First-principles data

* calcium lanthanum selenide (CaLa2Se4) (P2/m), Ca(La)⁰ (site 1 of 2), 28-atom cell: DFT-LDA (remark: doubtful) total spin magnetic moment of the cell 0.338 μ_B, maximum local spin moment 0.077 μ_B
* copper chromium selenide (Cu2CrSe4), Bi(Cu) in a sheet, 1 in 8: HISS total spin magnetic moment of the cell 2 μ_B, maximum local spin moment 2.550 μ_B